Compound	System	Method	Result
the intermediate in the aqueous cleavage of the In-As bond of In(OH)2(H2O)-AsH2 (a cluster model of InAs) by acid hydrolysis with H3O⁺	4 further explicit waters, etchant at 1 mol/L, hydrolysis; at this point: with the bond whole and no new group other than water on the metal	ωB97M-V/SMD//B3LYP-D4	In–As(leaving group) Wiberg bond index 0.53; IAO atomic charge at the In centre 1.47 e; IAO charge on the leaving As 0.30 e
second transition state in the aqueous acid hydrolysis of the In-As bond of In(OH)<sub>2</sub>(H<sub>2</sub>O)-AsH<sub>2</sub> (a cluster model of InAs) by H<sub>3</sub>O⁺	no further explicit waters, etchant at 1 mol/L, hydrolysis; at this point: In-As breaks	ωB97M-V/SMD//B3LYP-D4	In–As(leaving group) Wiberg bond index 0.16; IAO atomic charge at the In centre 1.67 e; IAO charge on the leaving As 0.17 e
first intermediate in the aqueous oxidation of the In-As bond of In(OH)<sub>2</sub>(H<sub>2</sub>O)-AsH<sub>2</sub> (a cluster model of InAs) by Cl<sub>2</sub>	3 further explicit waters, etchant at 1 mol/L, multistep oxidation; at this point: with the bond whole and a new group other than water on the metal after the oxidant has split	ωB97M-V/SMD//B3LYP-D4	In–As(leaving group) Wiberg bond index 0.28; IAO atomic charge at the In centre 1.37 e; IAO charge on the leaving As 0.52 e; In-Cl WBO (newly formed bond) 0.62